DFT results

Task: estimate the r2SCAN+SOC result for a (111)-oriented surface of CuSn2 (Fm-3m, cubic) (11.1 Å film) (remark: doubtful).
Answer: density of states within about 0.2 eV of the Fermi energy 0.470 states/eV per atom

Task: estimate the hybrid DFT (HSE06) result for an Al-for-Pb substitution (3-fold site) in red lead (Pb3O4) (1 in 12).
Answer: calculated max. energy gap near EF 1.792 eV and calculated HOMO-LUMO gap 0.000 eV
In experiments on undoped Pb3O4 (red lead, P42/mbc), the band gap is 2.14 eV.

Q: What does DFT (PBEsol) give for TiVWFe9 (R3m)?
A: The magnetic moment is 0.53 μ_B/atom.

Task: estimate the r2SCAN+D3(BJ) result for a S-for-P substitution in AsP (R-3m, rhombohedral) (1 in 26).
Answer: unit-cell parameter a 3.534 angstrom, c-axis lattice parameter 22.30 angstrom, average bond length at the dopant site (3 nearest neighbors) 2.444 angstrom and relative change in mean atomic volume 0.021 %

Task: estimate the PBEsol+U result for a F-for-O substitution (6-fold site) in Na4NpO5 (I4/m, tetragonal) (1 in 15) (remark: doubtful: the run may have ended in a false, metastable or unconverged electronic or spin state).
Answer: calculated max. energy gap near EF 1.583 eV and calculated HOMO-LUMO gap 0.000 eV

Task: estimate the hybrid DFT (HSE06) result for a Te-for-As substitution (site 2 of 3) in Ga5Al2PAs6 (I-4m2, tetragonal) (1 in 12).
Answer: calculated max. energy gap near EF 1.445 eV and calculated HOMO-LUMO gap 0.000 eV

Q: What does DFT (r2SCAN) give for Mg6AgAl (I4/mmm, tetragonal)?
A: The average volume per atom is 20.6 A^3/atom.

Q: What does PBEsol+DMFT give for a neutral S vacancy (next to 1 V and 2 W) in NbWV2S8 (Pmm2, orthorhombic) (24-atom cell)?
A: The highest long-lived on-site d-electron moment in the paramagnetic (PM) phase is 0.756 μB and the largest instantaneous d-shell moment m_inst is 1.915 μB.

Q: What does DFT-LDA give for a (100)-oriented surface of TaNb2Ru5 (Pbam, orthorhombic) (8.1 Å film) (remark: doubtful: it includes the strain energy of another functional's geometry)?
A: The surface energy γ is 3.39 J m-2.

Task: estimate the DFT-LDA result for a (11-20)-oriented surface of V3Mo2 (R-3m, rhombohedral) (6.3 Å film).
Answer: density of states within about 0.2 eV of the Fermi energy 1.335 states/eV per atom

Q: What does v2-sregTM give for a (110)-oriented surface of Zr4CN (I4_1md, tetragonal) (8.1 Å film)?
A: The density of states within about 0.2 eV of the Fermi energy is 0.829 states/eV per atom.

Task: estimate the DFT (PBEsol) result for a Sb-for-Ti substitution in strontium titanium trioxide (Imma, orthorhombic) (1 in 6).
Answer: substitution energy 6.18 eV